First-principles data

r2SCAN gives La4RhPtAu2 [P2/m] a principal component of the electric field gradient at the platinum site of -7.05 ×10²¹ V/m² and an EFG asymmetry parameter η at the Pt site of 0.06.